| Formula | Symmetry | Case | Functional | Remark | Result |
|---|---|---|---|---|---|
| reaction Ni(cyclo[C(CHCH3)CHCHCHCH])* → Ni* + cyclo[C(CHCH3)CHCHCHCH]* on Ni/Si-terminated NiSi(010) (axes b < a < c) | - | - | rev-vdW-DF2 | this method puts whole depositions too far uphill; a bond is so stretched that an adsorbate may be little more than its pieces | reaction energy (each species adsorbed separately) -0.34 eV |
| Ta2AlC | P6_3/mmc, #194 | Au dopant on a Ta site (Au_{Ta}) | optB86b-vdW on r²SCAN geometries | not checked against measurements | solution energy (against bulk Au and bulk Ta) 2.75 eV |
| Ta/N co-doped SrZrO3 perovskite (1 Ta replacing Zr and 1 N replacing O per 8 f.u.) | - | stress-free P1 cell, most stable ordering found, pseudocubic frame with a ≤ b ≤ c, single-domain state at 0 K, strain held fixed | r²SCAN+rVV10 with PBEsol's Born charges and ε∞ | this method missed its lab check; the cell is polar, so this may be a frozen ferroelectric's response | mean static permittivity 37.5; static permittivity along a 38.4; static permittivity along b 37.5; static permittivity along c 36.5 |
| wurtzite ZnO(10-10) hydroxylated to 3.0 terminal and 3.0 bridging OH plus 3.0 adsorbed H2O per nm² | - | Sn atom (in C6H18N3Sn; bonded to 3 N, and to 2 O of the surface) of the adsorbed product of the step O-H* + Sn(NMe2)4 → O-Sn(NMe2)3* + HNMe2, adsorption density 0.75 nm⁻² | PBEsol ΔSCF on r²SCAN+rVV10 geometries | its lab check passed, but had no case like this; its calibration, in a metal, may not carry over; the product may have lower forms | core-level Sn 3d5/2 binding energy (from the vacuum level of the adsorbate-free surface, calibrated to one measured line) 490.76 eV |
| the reaction CH3N* → CH3* + N* on Sc/Si-terminated ScSi(010) (axes c < a < b) | - | - | rev-vdW-DF2 | - | C-N distance in the transition state (breaking bond) 2.08 Å; magnitude of the transition state's imaginary frequency (rigid slab) 545 cm-1; net Bader charge on the adsorbate in the transition state -1.81 e; zero-point correction to the forward barrier -0.11 eV |
| reactant complex of the gas-phase protolysis NbH3Cp2 + HCOOH → NbH2(HCOO)Cp2 + H2 | - | multiplicity = 1 | ωB97X-D3(BJ) | - | entropy at 298 K and 1 bar relative to the separated reactants -152.1 J/(mol K); total Hirshfeld charge on the first reactant's atoms 0.06 e |
| a shorted capacitor of polar (Pca21) Hf0.5Zr0.5O2 (111) between Ru(0001) electrodes | - | 6 cation planes thick, ordered alloy, hcp Ru strained to fit the film, abrupt single-domain model, polarization counted from cubic fluorite, with Mo in place of all the outermost cations and 1 O added for each outermost cation at its top interface, polarized toward the top interface | r²SCAN+rVV10 | not checked against measurements; rough, as the potential in the film isn't linear; the film became distorted at an interface | shift of the top interface's electron barrier from the stoichiometric interface's 0.31 eV |
| 4H-SiC | - | N interstitial (N_{i}), 4H, q = -1 | r2SCAN | - | distance from N to Si (the 3rd nearest Si) 1.99 Å; stretching force constant between N and Si (the 3rd nearest Si) 0.5 eV/Å²; distance from N to C (the 2nd nearest C) 2.36 Å; stretching force constant between N and C (the 2nd nearest C) 7.5 eV/Å²; distance from N to Si (the 4th nearest Si) 2.47 Å; stretching force constant between N and Si (the 4th nearest Si) 1.9 eV/Å² |
| pristine Ru(0001) slab | - | loss peak (mostly the rock of CH3 bonded to N) in the infrared difference spectrum (after less before, reacting groups only, field normal to the surface, 20 cm-1 line width) of the step NMe2* → NMe* + CH3* (earlier: NMe2 is adsorbed alone), simulation cell of 1.0 nm² | r²SCAN+rVV10 | such values missed their lab check in r2SCAN+rVV10; the product may have lower forms | harmonic wavenumber 1208 cm-1 |
| rutile-phase TiO2 with 1 substitutional Ce on the Ti sublattice per 16-formula-unit supercell | - | stress-free, space group Cm, the ideal rutile cell's axes a ≤ b | PBEsol on r²SCAN+rVV10 geometries | this method missed its lab check; the rutile cell can't hold a distortion that may lower it | optical permittivity along a 7.20; optical permittivity along b 7.21; optical permittivity along c 8.61 |
| amorphous In-Ga-Zn oxide (In:Ga:Zn = 1:4:1) | - | In atom (with a share of the trapped electrons; neighbours O at 2.07, 2.10, 2.11 and 2.21 Å; nearest metal Ga at 2.61 Å; 4.79 Å from the defect) at interstitial H (charge -1; as a hydroxyl; nearest metals Ga at 2.5 Å, Ga at 2.6 Å, In at 2.8 Å, Ga at 2.8 Å and Ga at 3.6 Å) | HSE06 on r²SCAN geometries | such values missed their lab check, which had only other elements; a learned potential made the glass; metals trap two of the electrons, and in HSE06 such forms are almost never as stable as charge +1 | quadrupole coupling C_Q of ¹¹⁵In 269 MHz; field-gradient asymmetry η 0.53 |
| a 4-layer stack of GaSe in AbbA BccB CaaC BccB stacking | - | sites lettered from the bottom, anions in capitals | rev-vdW-DF2 | not checked against measurements | valence band maximum relative to the vacuum above -5.420 eV; conduction band minimum relative to the vacuum above -4.404 eV |
| amorphous Ga-Zn oxide (Ga:Zn = 5:1) | - | Ga atom (bonded to 4 O; 3.76 Å from the defect) at interstitial H (charge +1; as a hydroxyl; nearest metals Ga at 2.3 Å, Zn at 2.4 Å, Zn at 2.8 Å, Ga at 3.0 Å and Ga at 3.3 Å) | LAK on r²SCAN geometries | such values missed their lab check; a learned potential made the glass | quadrupole coupling C_Q of ⁷¹Ga 18.0 MHz |
| a Ga vacancy near the interface of pseudomorphic Al0.25Ga0.75N on GaN(0001) | - | 4.2 Å into the Al0.25Ga0.75N from interface 1, the Ga face, (0001), of GaN against Al0.25Ga0.75N, at a site bonded to 4 N | HSE06 | one site in one model; a metastable level; the defect moves or rebonds away from this site; a broken-symmetry spin state; this method missed its lab check; includes rebonding | vertical level above valence band of GaN (charge +2 to +1) 2.78 eV; relaxation energy after the vertical transition (charge +2 to +1) 2.11 eV; mass-weighted displacement ΔQ between the charge states (+2/+1) 11.0 amu^½ Å |
| α-cristobalite SiO2(101) at a hydroxyl coverage of 4.9 nm⁻² (one OH per silanol Si) | - | reaction O-SiMe2(NMe2)* + O → O-SiOMe(NMe2)* + Me (ligand's substitution by a radical; following O-H* + SiMe2(NMe2)2 → O-SiMe2(NMe2)* + HNMe2; the grafted Si is bonded to one O of the surface), simulation cell of area 1.63 nm² | rev-vdW-DF2//r²SCAN+rVV10 | not checked against measurements | reaction energy (from the separated reactants to the separated products) -2.28 eV |
| bare Pt(111) | - | ordered monolayer of the carboxylic acid C7HF5O2 (R-COOH → RCOO* + ½ H2, R = pentafluorophenyl) | rev-vdW-DF2 | this kind of calculation missed its lab check | packing density with the lowest energy per molecule (out of 3, 3.75 and 4.28) 4.28 molecules/nm² |
| V_O near the a-La2O3/a-SiO2 interface | - | 1.2 Å into the amorphous SiO2 from interface 1, total charge 0, reaction: Si-Si + HF → Si-F + H-Si | HSE06 | one path at one site in one model; may include a change elsewhere in the stack; the products have a lower arrangement; not checked against measurements | reverse barrier 2.77 eV; reaction energy (final less initial state) -1.17 eV |
| NH3-assisted hydrolysis of the Si–N bond in the silicon nitride cluster model Si(NH2)(OH)2-NHSiH3 in aqueous solution | - | extra explicit waters: 3, etchant: 1 M, mechanism: associative | r²SCAN-D4/SMD//B3LYP-D4 | this method missed its lab check; the change with temperature is unreliable; ωB97M-V's Si-N barriers are far below those from measured etch rates | log10 of the Eyring rate per bond in s⁻¹ (80 °C, 1 mol/L of etchant) 5.3 |
| hydrogenated amorphous silicon carbide (a-SiC:H, 42 at.% H, Si40C44H60 cell) | - | reaction Si-CH3 + HBr → Si-Br + CH4 of one molecule with one Si-CH3 bond, single typical site, bond length 1.86 Å, first shell of target Si: 4 C, of leaving C: 3 H and 1 Si, angles to the bond at C: 107°, 113°, 114° | r²SCAN+rVV10 | this method missed its lab check on reaction energies; the glass is a bond-switching model | reaction energy (from the free gas and the empty glass, with the by-product removed to the gas, negative if favourable) -1.19 eV |
| ZrN | Fm-3m, #225 | O interstitial (O_{i}), H2O/H2 atmosphere at 1 bar per gas, in the absence of compound formation | RPBE on rescaled r²SCAN geometries | not checked against measurements | log10 of the solubility in O atoms per host atom (100 °C) -30.4; log10 of the solubility in O atoms per host atom (400 °C) -18.0; log10 of the solubility in O atoms per host atom (800 °C) -12.1 |
| monoclinic HfO2 | P2_1/c, #14 | Zr dopant on a Hf site paired with the N interstitial (Zr_{Hf}–N_{i}), charge 0, spin 1/2, about C1 symmetry, nucleus: O with 3 Hf at 2.04 to 2.15 Å, 2.51 Å from the atom with the most spin | r²SCAN on HSE06 geometries | this charge is never the stable one; in a test radical the isotropic part was over 25% off the all-electron value | isotropic ¹⁷O hyperfine coupling a -17.1 MHz; axial ¹⁷O hyperfine coupling b (A∥ = a + 2b) -9.64 MHz |
| monoclinic ZrO2 | P2_1/c, #14 | F dopant on an O site paired with an Y dopant on a Zr site (F_{O}–Y_{Zr}), charge +1, spin 1/2, on the O site with 3 Zr at a mean 2.09 Å, about C1 symmetry, nucleus: Y with 6 O at 2.17 to 2.40 Å and 1 F at 2.23 Å, part of the defect, 2.4 Å from the atom with the most spin | DD-PBE0 on HSE06 geometries | - | net spin on the atom (in its Voronoi cell) -0.001 electrons |
| SiO2 on InGaZnO4 (both amorphous) | - | O atom (bonded to 1 H at 0.97 Å, 1 Zn at 2.11 Å and 2 In at 2.20 to 2.42 Å; bonded to the added H; 2.0 Å into the amorphous InGaZnO4 from the interface) at an O vacancy with added H and F (charge +2; 2.9 Å into the amorphous InGaZnO4 from the interface) in a stack | r²SCAN ΔSCF on HSE06 geometries | atoms' shifts narrowly missed their lab check; one small model of the interface; includes a wider rearrangement of the stack | core-level O 1s binding-energy shift (relative to the same atom without the defect) 1.96 eV |
| Ce-doped MgZnO2 (Pmc2₁) with 3.12% of the Mg sites replaced by Ce (6.6×10²⁰ cm⁻³) | - | ordered alloy, neutral dopants in a periodic supercell, undoped r2SCAN lattice parameters, without SOC | r2SCAN | not checked against measurements | dopant scattering potential for electrons (rms matrix element times cell volume, between states 0.56 Å⁻¹ apart and 0.78 eV from the band edge) 65 eV Å³ |
| In-Ga-Zn oxide (amorphous, 2:3:1 metal atomic ratio) | - | O atom (neighbours Ga at 1.85 Å (which has 4 O), Ga at 1.85 Å (5 O), In at 2.12 Å (3 O); 4.66 Å from the defect) at an O vacancy holding one H (charge 0; as H on metal; the missing O was bonded to 1 In and 2 Ga; nearest metals Ga at 1.8 Å, Ga at 2.0 Å, In at 2.5 Å, In at 2.6 Å and Ga at 3.5 Å) | r2SCAN | a learned potential made the glass; it may ionize in a larger cell; this form is never the stable one in HSE06 | net s spin on the atom (in its PAW sphere) 0.009 electrons; net p spin on the atom (in its PAW sphere) 0.038 electrons |
| F-covered Ti(0001) (7.6 F atoms per nm² on the terrace) | - | etch step *TiF2 + *F → TiF3(g) (the Ti is an adatom, and takes F from the terrace), cell area 1.19 nm² | r²SCAN+rVV10 | not checked against measurements; a higher saddle may lie on the way; r2SCAN+rVV10's magnetism here may be an artefact; the open-shell product is less sure | overall barrier (largest rise from any state to a later one, desorption included) 4.48 eV |
| gaseous MnCp(CO)(PF3)⁺ | - | quartet, cation of: carbonyl(cyclopentadienyl)(trifluorophosphine)manganese | ωB97X-D3(BJ) | a ground state's spin is unsure | Hirshfeld charge on the Mn atom 0.22 e; Hirshfeld charge on the cyclopentadienyl ligand 0.32 e; Hirshfeld charge on the carbonyl ligand 0.18 e; Hirshfeld charge on the trifluorophosphine ligand 0.28 e; Hirshfeld spin population on the Mn atom 2.88; Hirshfeld spin population on the cyclopentadienyl ligand 0.04 |
| HCOOH* dissociation into HCO* and OH* on Cl-precovered Mo(321) (7.2 Cl/nm²) | - | A = 1.11 nm² | RPBE//rev-vdW-DF2 | the layer rearranges into a higher form than its reference, and a lower one may exist; the reactant is unbound in this method, so this means little | activation barrier from the adsorbed reactant 0.41 eV |
| N vacancy near the interface of SiO2 on Si3N4 (model 2) | - | 2.2 Å into the amorphous Si3N4 from interface 2, site bonded to 3 Si, E_F at the VBM of amorphous Si3N4, vs. N2 molecules | HSE06 | one site in one model; not converged with the cell's size; not checked against measurements | formation energy (charge +3) -2.21 eV; formation energy (charge +2) 0.26 eV |
| HfSi(210) surface step from Si3H8* + Br* to SiH3SiH2SiH2* + HBr* (reaction on the Si-terminated slab, bulk cell b < c < a) | - | - | r²SCAN+rVV10//rev-vdW-DF2 | not checked against measurements; an adsorbate has partly split | reaction energy (each species adsorbed separately) 1.24 eV |
| zinc-blende CdS | - | Pd dopant on a Cd site (Pd_{Cd}), Δμ_i = 0 for all elements, relative to the elemental phases | rev-vdW-DF2 with HSE06 band edges | not checked against measurements | formation energy with Fermi level in mid gap 2.40 eV; most stable charge with Fermi level in mid gap 0.00 e |
| reaction MoH2Cp2* → MoH2(cyclo[CCHCHCHCH])(Cp)* + H* on Si-terminated tetragonal MoSi2(112) precovered with 3.0 (Cp) per nm² | - | A = 1.65 nm² | harmonic transition-state theory on RPBE//rev-vdW-DF2 | the search may have missed a lower arrangement of the layer; may be too fast, as any rise to the separated fragments isn't counted | log10 of the reaction probability per collision from the gas (300 °C, if the layer doesn't block it) -31.2 |